First-principles data

LAK on r²SCAN geometries gives an O atom (bonded to 3 Ga at 1.82 to 1.92 Å) in amorphous In-Ga-O with In:Ga = 1:5 (defect-free, quenched sample 7) (remark: such values missed their lab check; a learned potential made the glass) a quadrupole coupling C_Q of ¹⁷O of 4.51 MHz.

HSE06 on r²SCAN geometries predicts that an O atom (bonded to 2 Ga and 1 Zn; 3.22 Å from the defect) at interstitial H (charge -1; as a hydroxyl; nearest metals Ga at 2.4 Å, Zn at 2.5 Å, Zn at 3.1 Å, Ga at 3.1 Å and Zn at 3.2 Å) in amorphous Ga-Zn-O with Ga:Zn = 2:1 (remark: such values missed their lab check; a learned potential made the glass; it may ionize in a larger cell; metals trap two of the electrons) has a quadrupole coupling C_Q of ¹⁷O of 4.70 MHz.